{"compound": "Cu3HgZn2GaSiTe8", "space_group": "P2", "method": "HSE06", "net magnetic moment [μB/atom]": 0.00}
{"compound": "orthorhombic Mg5Hf2N6", "space_group": "No. 21", "method": "HSE06", "net magnetic moment [μB/atom]": 0.00}
{"compound": "tetragonal Zr2Ru4SnGe", "space_group": "No. 123", "method": "r2SCAN+rVV10", "net magnetic moment [μB/atom]": 0.00}
{"compound": "tetragonal ZrNb10N", "space_group": "No. 129", "method": "r2SCAN", "net magnetic moment [μB/atom]": 0.00}
{"compound": "tetragonal ScTaIr2Sb2", "space_group": "No. 122", "method": "r2SCAN", "net magnetic moment [μB/atom]": 0.00}
{"compound": "SiBAs", "space_group": "Imm2", "method": "r2SCAN", "net magnetic moment [μB/atom]": 0.00}
{"compound": "Tl5V3O12", "space_group": "Ia-3d", "method": "r2SCAN+U", "net magnetic moment [μB/atom]": 0.00}
{"compound": "orthorhombic CsRbHfWO3(BO3)2", "space_group": "No. 33", "method": "r2SCAN", "net magnetic moment [μB/atom]": 0.00}
{"compound": "trigonal Pt2Ga3", "space_group": "No. 164", "method": "r2SCAN", "net magnetic moment [μB/atom]": 0.00}
{"compound": "YbCo2Al9", "space_group": "P6/mmm", "method": "r2SCAN", "net magnetic moment [μB/atom]": 0.00}
{"compound": "triclinic Zr8O15", "space_group": "No. 1", "method": "r2SCAN", "net magnetic moment [μB/atom]": 0.00}
{"compound": "SnAs2", "space_group": "Pbam", "method": "HSE06", "net magnetic moment [μB/atom]": 0.00}